First-principles data

Formula	Space group	System	Method	Remark	Hole mass (harmonic mean over directions) [m_e]
Sn3Si3N8	C2	-	mBEEF	doubtful	1.612
AlBNP	C2/m	at 10 GPa	MN15-L	-	0.580